* bct In, (001) slab, slab thickness = 13.6 Å: WC electronic density of states near the Fermi level (within about 0.2 eV) 0.444 states/eV per atom